With r2SCAN, we obtain for DyCo2Si2 (#139) an E_f of -0.77 eV/atom.
With r2SCAN+rVV10 with HSE06 band edges, we obtain for rubidium fluoride (100) on a cesium lead chloride (100) substrate a valence band step from CsPbCl3 to RbF of -4.00 eV and a conduction band step from CsPbCl3 to RbF of 2.19 eV.
Calculations on Rh(001) on KBr(110) (rock salt structure) with r2SCAN+rVV10 with HSE06 band edges yield a φ_Bn of 2.24 eV.
Calculations on sodium fluoride (100) on a zinc diphosphide (001) substrate with r2SCAN+rVV10 with HSE06 band edges yield a valence band step from ZnP2 to NaF of -4.45 eV and a conduction band step from ZnP2 to NaF of 2.26 eV.
Calculations on ZnAl2O4 spinel (Fd-3m) with HSE06 yield a calculated electronic band gap of 5.99 eV.
With r2SCAN, we obtain for awaruite (FeNi3) a lattice mismatch strain on MgO(001) (best symmetry-preserving match) of 15.4 %, a MCIA on MgO(001) (mismatch ≤ 2%) of 115 Å², a lattice mismatch strain with MgO(001) for the best simple match that retains symmetry of 15.4 % and a misfit strain for the best simple lattice match to MgO(001) of 15.4 %.
With r2SCAN+rVV10 with HSE06 band edges, we obtain for ceria (110) on a bismuth metasilicate (110) substrate a valence band step from Bi2SiO5 to CeO2 of -0.533 eV and a conduction band step from Bi2SiO5 to CeO2 of -0.793 eV.
With HSE06 with spin–orbit coupling, we obtain for GaAs0.5Sb0.5/AlAs on In0.045Ga0.955As(110) a conduction band step from GaAs0.5Sb0.5 to AlAs of 0.0540 eV, a valence band step from AlAs to GaAs0.5Sb0.5 of 1.24 eV, a calculated E_g(GaAs0.5Sb0.5) of 0.701 eV and a calculated E_g(AlAs) of 1.99 eV.
With r2SCAN, we obtain for Rh on Ge(001) an interface energy E_int of -1.29 J m-2.
Calculations on an yttrium monosilicide (111)/zinc fluoride (110) junction with r2SCAN+rVV10 yield a shortest interfacial contact distance of 2.25 Å and a dipole-induced potential shift at the interface of -0.843 eV.
With r2SCAN, we obtain for Hf6PtAlSb (P-6) a crystal density of 12.63 g/cm^3, an energy relative to the most stable decomposition products of 0 meV/atom, a crystal binding energy relative to isolated atoms of 6.16 eV/atom and a Fermi-level density of states of 0.55 per eV per atom.
With r2SCAN+rVV10 with HSE06 band edges, we obtain for perovskite calcium stannate (100) on a rhombohedral lanthanum aluminate (10-14) substrate a valence band step from LaAlO3 to CaSnO3 of -0.693 eV and a conduction band step from LaAlO3 to CaSnO3 of -1.73 eV.